Simulation summary

optB88-vdW on rev-vdW-DF2 geometries run on clean rutile TiO₂(110), ordered monolayer of the thiol C11H22S (R-SH → RS* + H*, R = undec-10-enyl, H* on a surface anion) (remark: this kind of calculation missed its lab check; sensitive to the slab's thickness; at one density or more, not every molecule is bonded to the surface; at one density or more, protons moved, so the layer isn't quite the equation's product) finished: packing density with the lowest energy per molecule (out of 2.61, 3.49 and 5.23) = 2.61 molecules/nm²
rev-vdW-DF2 run on bare wurtzite ZnO(10-10), ordered monolayer of the carboxylic acid C11H5F17O2 (R-COOH → RCOO* + H*, R = 1H,1H,2H,2H-perfluorodecyl, H* on a surface anion) (remark: this kind of calculation missed its lab check) finished: packing density with the lowest energy per molecule (out of 1.99, 2.39 and 2.98) = 2.98 molecules/nm²